Relaxed structures from a DFT study of N2H4 adsorbed on Ir(111) precovered with 7.8 CO per nm²

They can include metastable forms and reference structures, such as a clean host or a free molecule. Learned potentials proposed many of the starting structures, and made any amorphous part.

A slab (C8H4Ir96N2O8), relaxed in rev-vdW-DF2 with the first 64 atoms held:
118
Lattice="10.9144 0 0 -5.4572 9.4522 0 0 0 27.5" pbc="T T F"
Ir 1.364 0.788 6
Ir 4.093 0.788 6
Ir 6.822 0.788 6
Ir 9.55 0.788 6
Ir 0 3.151 6
Ir 2.729 3.151 6
Ir 5.457 3.151 6
Ir 8.186 3.151 6
Ir -1.364 5.514 6
Ir 1.364 5.514 6
Ir 4.093 5.514 6
Ir 6.822 5.514 6
Ir -2.729 7.877 6
Ir 0 7.877 6
Ir 2.729 7.877 6
Ir 5.457 7.877 6
Ir 0 0 8.228
Ir 2.729 0 8.228
Ir 5.457 0 8.228
Ir 8.186 0 8.228
Ir -1.364 2.363 8.228
Ir 1.364 2.363 8.228
Ir 4.093 2.363 8.228
Ir 6.822 2.363 8.228
Ir -2.729 4.726 8.228
Ir 0 4.726 8.228
Ir 2.729 4.726 8.228
Ir 5.457 4.726 8.228
Ir -4.093 7.089 8.228
Ir -1.364 7.089 8.228
Ir 1.364 7.089 8.228
Ir 4.093 7.089 8.228
Ir 0 1.575 10.456
Ir 2.729 1.575 10.456
Ir 5.457 1.575 10.456
Ir 8.186 1.575 10.456
Ir -1.364 3.938 10.456
Ir 1.364 3.938 10.456
Ir 4.093 3.938 10.456
Ir 6.822 3.938 10.456
Ir -2.729 6.301 10.456
Ir 0 6.301 10.456
Ir 2.729 6.301 10.456
Ir 5.457 6.301 10.456
Ir -4.093 8.665 10.456
Ir -1.364 8.665 10.456
Ir 1.364 8.665 10.456
Ir 4.093 8.665 10.456
Ir 1.364 0.788 12.684
Ir 4.093 0.788 12.684
Ir 6.822 0.788 12.684
Ir 9.55 0.788 12.684
Ir 0 3.151 12.684
Ir 2.729 3.151 12.684
Ir 5.457 3.151 12.684
Ir 8.186 3.151 12.684
Ir -1.364 5.514 12.684
Ir 1.364 5.514 12.684
Ir 4.093 5.514 12.684
Ir 6.822 5.514 12.684
Ir -2.729 7.877 12.684
Ir 0 7.877 12.684
Ir 2.729 7.877 12.684
Ir 5.457 7.877 12.684
Ir 5.455 0.014 14.873
Ir 8.197 0.015 14.873
Ir 1.368 2.363 14.857
Ir 4.116 2.372 14.896
Ir 9.532 2.369 14.897
Ir -0.014 4.733 14.909
Ir 2.747 4.736 14.906
Ir -1.37 7.065 14.915
Ir 1.366 7.093 14.877
Ir 4.103 7.069 14.91
Ir 6.824 7.079 14.944
Ir -5.45 9.438 14.877
Ir -2.73 9.436 14.88
Ir 6.825 2.369 14.958
Ir 5.464 4.718 14.958
Ir 8.185 4.719 14.953
Ir 0.035 1.573 17.024
Ir 2.716 1.575 17.02
Ir 1.378 3.901 17.022
Ir -1.343 8.664 17.026
Ir 1.373 8.671 17.002
Ir 4.091 8.662 17.027
Ir 0.05 6.323 17.128
Ir 2.693 6.326 17.127
Ir 6.831 3.925 17.244
Ir 5.436 1.512 17.295
Ir 8.232 1.51 17.3
Ir -1.298 3.911 17.284
Ir 4.047 3.914 17.301
Ir -2.69 6.328 17.29
Ir 5.435 6.33 17.276
Ir -4.081 8.729 17.298
C 5.278 1.138 19.09
C 8.401 1.142 19.095
C -0.951 3.811 19.078
C 3.704 3.813 19.093
C 6.834 3.87 19.09
C -2.473 6.497 19.1
C 5.224 6.505 19.089
C -4.077 9.099 19.107
N 0.635 6.477 19.239
N 2.11 6.474 19.239
H 0.304 7.371 19.625
H 2.445 7.362 19.637
H 2.438 5.706 19.844
H 0.302 5.718 19.852
O 5.191 0.855 20.215
O 8.497 0.862 20.219
O -0.676 3.809 20.212
O 3.431 3.81 20.229
O 6.835 3.831 20.248
O -2.266 6.617 20.24
O 5.024 6.627 20.23
O -4.072 9.345 20.239

A slab (C8H4Ir96N2O8), relaxed in rev-vdW-DF2 with the first 64 atoms held:
118
Lattice="10.9144 0 0 -5.4572 9.4522 0 0 0 27.5" pbc="T T F"
Ir 1.364 0.788 6
Ir 4.093 0.788 6
Ir 6.822 0.788 6
Ir 9.55 0.788 6
Ir 0 3.151 6
Ir 2.729 3.151 6
Ir 5.457 3.151 6
Ir 8.186 3.151 6
Ir -1.364 5.514 6
Ir 1.364 5.514 6
Ir 4.093 5.514 6
Ir 6.822 5.514 6
Ir -2.729 7.877 6
Ir 0 7.877 6
Ir 2.729 7.877 6
Ir 5.457 7.877 6
Ir 0 0 8.228
Ir 2.729 0 8.228
Ir 5.457 0 8.228
Ir 8.186 0 8.228
Ir -1.364 2.363 8.228
Ir 1.364 2.363 8.228
Ir 4.093 2.363 8.228
Ir 6.822 2.363 8.228
Ir -2.729 4.726 8.228
Ir 0 4.726 8.228
Ir 2.729 4.726 8.228
Ir 5.457 4.726 8.228
Ir -4.093 7.089 8.228
Ir -1.364 7.089 8.228
Ir 1.364 7.089 8.228
Ir 4.093 7.089 8.228
Ir 0 1.575 10.456
Ir 2.729 1.575 10.456
Ir 5.457 1.575 10.456
Ir 8.186 1.575 10.456
Ir -1.364 3.938 10.456
Ir 1.364 3.938 10.456
Ir 4.093 3.938 10.456
Ir 6.822 3.938 10.456
Ir -2.729 6.301 10.456
Ir 0 6.301 10.456
Ir 2.729 6.301 10.456
Ir 5.457 6.301 10.456
Ir -4.093 8.665 10.456
Ir -1.364 8.665 10.456
Ir 1.364 8.665 10.456
Ir 4.093 8.665 10.456
Ir 1.364 0.788 12.684
Ir 4.093 0.788 12.684
Ir 6.822 0.788 12.684
Ir 9.55 0.788 12.684
Ir 0 3.151 12.684
Ir 2.729 3.151 12.684
Ir 5.457 3.151 12.684
Ir 8.186 3.151 12.684
Ir -1.364 5.514 12.684
Ir 1.364 5.514 12.684
Ir 4.093 5.514 12.684
Ir 6.822 5.514 12.684
Ir -2.729 7.877 12.684
Ir 0 7.877 12.684
Ir 2.729 7.877 12.684
Ir 5.457 7.877 12.684
Ir 0.003 0.016 14.912
Ir 2.751 0.017 14.888
Ir 1.372 2.352 14.896
Ir 4.107 2.36 14.941
Ir 6.812 2.363 14.909
Ir 9.545 2.351 14.883
Ir 0.009 4.725 14.883
Ir 2.739 4.712 14.879
Ir 5.461 4.712 14.946
Ir 8.181 4.722 14.879
Ir -4.092 7.086 14.887
Ir -1.339 7.097 14.9
Ir 1.351 7.099 14.907
Ir 4.085 7.08 14.88
Ir -0.005 9.444 14.949
Ir 2.73 9.442 14.924
Ir 8.201 1.577 17.042
Ir -1.357 3.94 17.025
Ir 1.36 3.938 17.023
Ir -2.72 6.298 17.024
Ir 2.729 6.288 17.028
Ir -4.063 8.658 17.012
Ir 5.482 6.339 17.119
Ir 4.139 8.635 17.135
Ir 5.492 1.58 17.243
Ir -0.039 1.59 17.298
Ir 2.699 1.579 17.259
Ir 4.071 3.979 17.289
Ir 6.888 3.962 17.309
Ir 0.014 6.236 17.285
Ir -1.385 8.627 17.286
Ir 1.413 8.643 17.294
C 2.545 1.603 19.094
C 5.573 1.62 19.087
C -0.396 1.773 19.087
C 7.136 4.2 19.11
C 3.904 4.259 19.087
C 0.051 5.85 19.09
C -1.637 8.387 19.092
C 1.572 8.53 19.105
N 5.381 6.921 19.221
N 4.555 8.139 19.244
H 6.331 7.165 19.533
H 5.076 8.886 19.724
H 3.709 7.945 19.8
H 4.984 6.229 19.876
O 2.44 1.625 20.248
O 5.614 1.649 20.244
O -0.661 1.833 20.22
O 7.268 4.429 20.244
O 3.841 4.526 20.223
O 0.086 5.58 20.216
O -1.817 8.21 20.226
O 1.748 8.42 20.255

A slab (C8H4Ir96N2O8), relaxed in rev-vdW-DF2 with the first 64 atoms held:
118
Lattice="10.9144 0 0 -5.4572 9.4522 0 0 0 27.5" pbc="T T F"
Ir 1.364 0.788 6
Ir 4.093 0.788 6
Ir 6.822 0.788 6
Ir 9.55 0.788 6
Ir 0 3.151 6
Ir 2.729 3.151 6
Ir 5.457 3.151 6
Ir 8.186 3.151 6
Ir -1.364 5.514 6
Ir 1.364 5.514 6
Ir 4.093 5.514 6
Ir 6.822 5.514 6
Ir -2.729 7.877 6
Ir 0 7.877 6
Ir 2.729 7.877 6
Ir 5.457 7.877 6
Ir 0 0 8.228
Ir 2.729 0 8.228
Ir 5.457 0 8.228
Ir 8.186 0 8.228
Ir -1.364 2.363 8.228
Ir 1.364 2.363 8.228
Ir 4.093 2.363 8.228
Ir 6.822 2.363 8.228
Ir -2.729 4.726 8.228
Ir 0 4.726 8.228
Ir 2.729 4.726 8.228
Ir 5.457 4.726 8.228
Ir -4.093 7.089 8.228
Ir -1.364 7.089 8.228
Ir 1.364 7.089 8.228
Ir 4.093 7.089 8.228
Ir 0 1.575 10.456
Ir 2.729 1.575 10.456
Ir 5.457 1.575 10.456
Ir 8.186 1.575 10.456
Ir -1.364 3.938 10.456
Ir 1.364 3.938 10.456
Ir 4.093 3.938 10.456
Ir 6.822 3.938 10.456
Ir -2.729 6.301 10.456
Ir 0 6.301 10.456
Ir 2.729 6.301 10.456
Ir 5.457 6.301 10.456
Ir -4.093 8.665 10.456
Ir -1.364 8.665 10.456
Ir 1.364 8.665 10.456
Ir 4.093 8.665 10.456
Ir 1.364 0.788 12.684
Ir 4.093 0.788 12.684
Ir 6.822 0.788 12.684
Ir 9.55 0.788 12.684
Ir 0 3.151 12.684
Ir 2.729 3.151 12.684
Ir 5.457 3.151 12.684
Ir 8.186 3.151 12.684
Ir -1.364 5.514 12.684
Ir 1.364 5.514 12.684
Ir 4.093 5.514 12.684
Ir 6.822 5.514 12.684
Ir -2.729 7.877 12.684
Ir 0 7.877 12.684
Ir 2.729 7.877 12.684
Ir 5.457 7.877 12.684
Ir 5.44 0.001 14.903
Ir -1.353 2.363 14.883
Ir 1.376 2.351 14.885
Ir 6.816 2.358 14.88
Ir -2.703 4.733 14.903
Ir -0.009 4.73 14.911
Ir 2.74 4.709 14.894
Ir 5.465 4.722 14.896
Ir -4.071 7.103 14.9
Ir 1.345 7.086 14.882
Ir 4.104 7.108 14.89
Ir -5.451 9.44 14.904
Ir -2.718 9.447 14.944
Ir 2.724 9.445 14.882
Ir 4.099 2.343 14.958
Ir -1.37 7.077 14.955
Ir -0.008 1.572 17.028
Ir 8.203 1.573 17.024
Ir 1.387 3.937 17.041
Ir 6.832 3.932 17.025
Ir 2.753 6.292 17.025
Ir 5.452 6.296 17.028
Ir 1.378 8.652 17.027
Ir 4.112 3.991 17.177
Ir -1.333 8.66 17.24
Ir 2.708 1.616 17.289
Ir 5.525 1.592 17.298
Ir -1.346 3.874 17.284
Ir -2.752 6.261 17.284
Ir 0.068 6.279 17.29
Ir -4.129 8.662 17.262
Ir 4.045 8.657 17.303
C 5.929 1.633 19.091
C 2.51 1.846 19.096
C -1.281 3.501 19.093
C -2.966 6.017 19.097
C 0.329 6.173 19.107
C -4.293 8.665 19.101
C -1.269 8.67 19.087
C 3.676 8.727 19.108
N 4.319 4.239 19.348
H 5.266 4.617 19.477
H 3.342 5.963 19.616
H 4.321 3.329 19.824
N 3.449 5.075 20.13
O 6.177 1.706 20.225
O 2.42 2.05 20.24
O -1.224 3.24 20.219
H 2.525 4.629 20.153
O -3.116 5.835 20.234
O -1.241 8.677 20.244
O 3.403 8.757 20.234
O 0.506 6.082 20.251
O -4.402 8.672 20.253

A slab (C8H4Ir96N2O8), relaxed in rev-vdW-DF2 with the first 64 atoms held:
118
Lattice="10.9144 0 0 -5.4572 9.4522 0 0 0 27.5" pbc="T T F"
Ir 1.364 0.788 6
Ir 4.093 0.788 6
Ir 6.822 0.788 6
Ir 9.55 0.788 6
Ir 0 3.151 6
Ir 2.729 3.151 6
Ir 5.457 3.151 6
Ir 8.186 3.151 6
Ir -1.364 5.514 6
Ir 1.364 5.514 6
Ir 4.093 5.514 6
Ir 6.822 5.514 6
Ir -2.729 7.877 6
Ir 0 7.877 6
Ir 2.729 7.877 6
Ir 5.457 7.877 6
Ir 0 0 8.228
Ir 2.729 0 8.228
Ir 5.457 0 8.228
Ir 8.186 0 8.228
Ir -1.364 2.363 8.228
Ir 1.364 2.363 8.228
Ir 4.093 2.363 8.228
Ir 6.822 2.363 8.228
Ir -2.729 4.726 8.228
Ir 0 4.726 8.228
Ir 2.729 4.726 8.228
Ir 5.457 4.726 8.228
Ir -4.093 7.089 8.228
Ir -1.364 7.089 8.228
Ir 1.364 7.089 8.228
Ir 4.093 7.089 8.228
Ir 0 1.575 10.456
Ir 2.729 1.575 10.456
Ir 5.457 1.575 10.456
Ir 8.186 1.575 10.456
Ir -1.364 3.938 10.456
Ir 1.364 3.938 10.456
Ir 4.093 3.938 10.456
Ir 6.822 3.938 10.456
Ir -2.729 6.301 10.456
Ir 0 6.301 10.456
Ir 2.729 6.301 10.456
Ir 5.457 6.301 10.456
Ir -4.093 8.665 10.456
Ir -1.364 8.665 10.456
Ir 1.364 8.665 10.456
Ir 4.093 8.665 10.456
Ir 1.364 0.788 12.684
Ir 4.093 0.788 12.684
Ir 6.822 0.788 12.684
Ir 9.55 0.788 12.684
Ir 0 3.151 12.684
Ir 2.729 3.151 12.684
Ir 5.457 3.151 12.684
Ir 8.186 3.151 12.684
Ir -1.364 5.514 12.684
Ir 1.364 5.514 12.684
Ir 4.093 5.514 12.684
Ir 6.822 5.514 12.684
Ir -2.729 7.877 12.684
Ir 0 7.877 12.684
Ir 2.729 7.877 12.684
Ir 5.457 7.877 12.684
Ir 5.47 0.005 14.908
Ir -1.355 2.349 14.878
Ir 6.823 2.332 14.916
Ir 1.367 2.362 14.879
Ir 4.096 2.366 14.88
Ir -2.713 4.722 14.883
Ir -0.003 4.733 14.921
Ir 2.734 4.737 14.882
Ir 5.452 4.738 14.87
Ir -1.348 7.096 14.892
Ir 1.376 7.088 14.934
Ir 6.812 7.093 14.903
Ir 2.729 9.442 14.948
Ir 5.47 9.42 14.908
Ir -2.723 9.45 14.89
Ir 4.098 7.094 14.956
Ir 4.116 3.939 17.019
Ir 6.825 3.941 17.015
Ir -2.717 6.277 17.035
Ir -1.358 8.677 17.041
Ir 0.011 1.558 17.065
Ir 2.74 1.575 17.126
Ir 8.209 1.611 17.136
Ir -1.409 3.925 17.117
Ir 1.378 3.93 17.1
Ir 5.427 1.615 17.306
Ir 2.736 6.244 17.258
Ir 5.503 6.243 17.303
Ir -0.041 6.284 17.291
Ir -4.021 8.636 17.274
Ir 1.344 8.68 17.275
Ir 4.121 8.675 17.271
C 1.337 2.364 18.47
C 5.182 1.875 19.109
C 5.774 5.938 19.099
C 2.72 5.996 19.091
C -0.34 6.174 19.096
C -3.65 8.663 19.086
C 1.257 8.75 19.107
C 4.251 8.815 19.091
N -1.592 3.399 19.22
N 8.473 2.198 19.252
H 7.559 2.466 19.638
H -0.661 3.145 19.608
O 1.178 2.398 19.677
H -2.006 4.134 19.809
H 8.9 1.5 19.881
O 5.059 2.08 20.247
O 5.971 5.724 20.224
O 2.715 5.84 20.238
O -0.579 6.037 20.228
O -3.391 8.669 20.214
O 4.322 8.964 20.245
O 1.217 8.822 20.265

A slab (C8Ir96O8), relaxed in rev-vdW-DF2 with the first 64 atoms held:
112
Lattice="10.9144 0 0 -5.4572 9.4522 0 0 0 27.5" pbc="T T F"
Ir 1.364 0.788 6
Ir 4.093 0.788 6
Ir 6.822 0.788 6
Ir 9.55 0.788 6
Ir 0 3.151 6
Ir 2.729 3.151 6
Ir 5.457 3.151 6
Ir 8.186 3.151 6
Ir -1.364 5.514 6
Ir 1.364 5.514 6
Ir 4.093 5.514 6
Ir 6.822 5.514 6
Ir -2.729 7.877 6
Ir 0 7.877 6
Ir 2.729 7.877 6
Ir 5.457 7.877 6
Ir 0 0 8.228
Ir 2.729 0 8.228
Ir 5.457 0 8.228
Ir 8.186 0 8.228
Ir -1.364 2.363 8.228
Ir 1.364 2.363 8.228
Ir 4.093 2.363 8.228
Ir 6.822 2.363 8.228
Ir -2.729 4.726 8.228
Ir 0 4.726 8.228
Ir 2.729 4.726 8.228
Ir 5.457 4.726 8.228
Ir -4.093 7.089 8.228
Ir -1.364 7.089 8.228
Ir 1.364 7.089 8.228
Ir 4.093 7.089 8.228
Ir 0 1.575 10.456
Ir 2.729 1.575 10.456
Ir 5.457 1.575 10.456
Ir 8.186 1.575 10.456
Ir -1.364 3.938 10.456
Ir 1.364 3.938 10.456
Ir 4.093 3.938 10.456
Ir 6.822 3.938 10.456
Ir -2.729 6.301 10.456
Ir 0 6.301 10.456
Ir 2.729 6.301 10.456
Ir 5.457 6.301 10.456
Ir -4.093 8.665 10.456
Ir -1.364 8.665 10.456
Ir 1.364 8.665 10.456
Ir 4.093 8.665 10.456
Ir 1.364 0.788 12.684
Ir 4.093 0.788 12.684
Ir 6.822 0.788 12.684
Ir 9.55 0.788 12.684
Ir 0 3.151 12.684
Ir 2.729 3.151 12.684
Ir 5.457 3.151 12.684
Ir 8.186 3.151 12.684
Ir -1.364 5.514 12.684
Ir 1.364 5.514 12.684
Ir 4.093 5.514 12.684
Ir 6.822 5.514 12.684
Ir -2.729 7.877 12.684
Ir 0 7.877 12.684
Ir 2.729 7.877 12.684
Ir 5.457 7.877 12.684
Ir 5.468 0.001 14.909
Ir 6.81 2.337 14.9
Ir 1.366 2.36 14.891
Ir 4.095 2.368 14.885
Ir 9.554 2.35 14.881
Ir -2.728 4.732 14.868
Ir 0.011 4.739 14.889
Ir 2.735 4.737 14.893
Ir 5.453 4.74 14.883
Ir -1.346 7.098 14.893
Ir 1.375 7.085 14.947
Ir 6.809 7.096 14.907
Ir -5.443 9.427 14.925
Ir -2.726 9.447 14.891
Ir 2.727 9.427 14.913
Ir 4.096 7.097 14.967
Ir -1.398 3.923 17.033
Ir 4.124 3.934 17.027
Ir 6.864 3.919 17.034
Ir -2.709 6.261 17.037
Ir -1.356 8.673 17.042
Ir -0.018 1.587 17.118
Ir 2.752 1.565 17.107
Ir 8.216 1.595 17.054
Ir 1.369 3.925 17.108
Ir 5.451 1.614 17.294
Ir 2.742 6.244 17.268
Ir 5.51 6.239 17.294
Ir -0.043 6.26 17.284
Ir -4.025 8.639 17.265
Ir 1.35 8.679 17.263
Ir 4.114 8.693 17.269
C 1.362 2.383 18.509
C 5.277 1.892 19.116
C 2.722 6.003 19.105
C 5.74 5.983 19.113
C -0.346 6.09 19.105
C -3.668 8.664 19.087
C 1.228 8.722 19.107
C 4.207 8.893 19.109
O 1.381 2.368 19.704
O 5.152 2.098 20.246
O 5.894 5.814 20.245
O 2.715 5.853 20.25
O -0.548 5.974 20.236
O -3.418 8.672 20.214
O 1.14 8.739 20.259
O 4.278 9 20.257
